Calculated properties

Task: estimate the DFT (LDA) result for WVSeSTe2 in P3m1 (1:1 superlattice).
Answer: volume 20.6 Å³/atom

Task: estimate the MACE-MPA-0 (machine-learned potential) result for ε-tricobalt nitride.
Answer: volume 9.4 Å³/atom

Q: What does optB88-vdW give for KLaHf2O6 in Pmm2?
A: The volume is 14.0 Å³/atom.

Q: What does DFT (LDA) give for ordered Sn0.125Ge0.125Si0.75 in P3m1 (2:2 superlattice)?
A: The volume is 21.3 Å³/atom.

Q: What does DFT-PBEsol give for ScVAl2Sb2 in F222?
A: The volume is 18.6 Å³/atom.

Q: What does DFT (LDA) give for PbSi2Ge3 in Imm2?
A: The volume is 23.0 Å³/atom.

Task: estimate the Stillinger-Weber (force field) result for Cd2Hg2S2TeSe in Pm (1:1 superlattice).
Answer: volume 27.7 Å³/atom

Task: estimate the MACE-MPA-0 (machine-learned potential) result for W6ReMo in P-4m2 (1:1 superlattice).
Answer: volume 16.1 Å³/atom

Q: What does DFT-PBE give for Heusler Co2MnTi in Fm-3m?
A: The volume is 12.4 Å³/atom.

Task: estimate the DFT-PBEsol result for InGaAl2N4 in P3m1 (3:3 superlattice).
Answer: volume 11.9 Å³/atom

Task: estimate the PBE+D3(BJ) result for Pt2SeSTe2 in P3m1 (1:1 superlattice).
Answer: volume 21.0 Å³/atom

Q: What does EAM (force field) give for Co2Ni2CuPd in P3m1 (2:2 superlattice)?
A: The volume is 12.0 Å³/atom.

Q: What does GFN1-xTB (tight binding) give for wurtzite aluminum phosphide in P6_3mc?
A: The volume is 21.5 Å³/atom.

Task: estimate the GFN1-xTB (tight binding) result for Si3Ge3Sn2 in Pm (1 + 1 superlattice).
Answer: volume 25.1 Å³/atom

Task: estimate the DFT-r2SCAN result for Ta2TiCN2 in Pm.
Answer: volume 11.3 Å³/atom

Task: estimate the PBEsol+D3 result for In4P2SbAs in P-4m2 (1 + 1 superlattice).
Answer: volume 28.1 Å³/atom

Task: estimate the DFT (LDA) result for Cd2Sn2SSe2Te in Pmm2 (2:2 superlattice).
Answer: volume 24.3 Å³/atom

Task: estimate the DFT-PBE result for half-Heusler TiPtGe in F-43m.
Answer: volume 17.9 Å³/atom

Q: What does PET-OMat-S (machine-learned potential) give for Cr2RhCo in Fm-3m?
A: The volume is 12.8 Å³/atom.

Q: What does DFT-PBEsol give for Mn2Fe2Pt2CoNi in Pm (1:1 superlattice)?
A: The volume is 12.6 Å³/atom.

Q: What does SevenNet-0 (machine-learned potential) give for ZrScRu6C2 in P4/mmm (1 + 1 superlattice)?
A: The volume is 13.7 Å³/atom.

Q: What does PBE+D3(BJ) give for WReSe4 in P-6m2?
A: The volume is 19.4 Å³/atom.

Q: What does rev-vdW-DF2 give for TiSeS in P3m1 (3:3 superlattice)?
A: The volume is 20.3 Å³/atom.

Task: estimate the rev-vdW-DF2 result for HfSTe in P3m1.
Answer: volume 26.2 Å³/atom